| compound | space group | functional | average volume per atom [Å3/atom] |
|---|---|---|---|
| PbSnTeSe | P4/mmm | r2SCAN | 31.1 |